LAK run on NbSn2Se6 (C2/m, monoclinic) finished: mean density of states in a window of roughly ±0.2 eV centred on E_F = 0.193 states/eV per atom
HSE12s run on TiOsFeAl (F-43m, cubic), +3.6% biaxial (001) strain at constant perpendicular cell length finished: mean density of states in a window of roughly ±0.2 eV centred on E_F = 0.209 states/eV per atom, spin polarization near the Fermi level = 94.62 %, max. atomic spin moment m_s = 3.407 Bohr magnetons
DFT-r2SCAN run on Co3Ni4 (I4/mmm, tetragonal), at 4 GPa finished: mean density of states in a window of roughly ±0.2 eV centred on E_F = 0.883 states/eV per atom, spin polarization near the Fermi level = -71.81 %, max. atomic spin moment m_s = 1.896 Bohr magnetons
PBEsol+SOC run on TaCu (Pm-3m, cubic) finished: mean density of states in a window of roughly ±0.2 eV centred on E_F = 0.470 states/eV per atom